crystal & case & theory & remark & shortest Si–H bond length [Å] & longest Si–H bond [Å] & Si–N bond length to the surface [Å] & z − z(top heavy atom of the adsorbate-free surface) [Å] \\
\hline
bare (100) face of TiN & Si atom (in SiH3; bonded to 3 H, and to N of the surface) of the adsorbed product of the step Si2H6 → SiH3* + SiH3*, coverage 0.86 per nm² & r2SCAN+rVV10 & the product may have lower forms & 1.48 & 1.54 & 1.72 & 1.8 \\